PBEsol run on CuLa2N2 [I4/mmm, #139] finished: resistivity ρ at 300 K = 19 uOhm cm
PBEsol run on YCu3Ge [P4mm] finished: resistivity ρ at 300 K = 19 uOhm cm
PBEsol run on ScAlB4 [P6/mmm, #191], SL with (m, n) = (1, 1) finished: resistivity ρ at 300 K = 7 uOhm cm
PBEsol run on Ba2MgAl7 [P-4m2] finished: resistivity ρ at 300 K = 25 uOhm cm
PBEsol run on AgCu2Al [I4/mmm, #139] finished: resistivity ρ at 300 K = 5 uOhm cm
PBEsol run on V6NbMo [Amm2, #38] finished: resistivity ρ at 300 K = 33 uOhm cm
PBEsol run on W2RuNi [I4/mmm, #139] finished: resistivity ρ at 300 K = 10 uOhm cm
r2SCAN run on ScHfN2 [P6_3/mmc, #194] finished: resistivity ρ at 300 K = 20 uOhm cm
r2SCAN run on Ti2V2N3 [C2/m, #12] finished: resistivity ρ at 300 K = 72 uOhm cm
r2SCAN run on SrZnPt2Sn [I-4m2] finished: resistivity ρ at 300 K = 15 uOhm cm
r2SCAN run on fluorite-type CoSi2 [Fm-3m], +2% biaxial strain in the (001) plane, other dimensions held finished: resistivity ρ at 300 K = 10 uOhm cm [experimental value: unstrained CoSi2 (fluorite, Fm-3m): resistivity = 15 μΩ cm (298 K, approximate)]
PBEsol run on Hf4C2SiSn [P-6m2, #187] finished: resistivity ρ at 300 K = 20 uOhm cm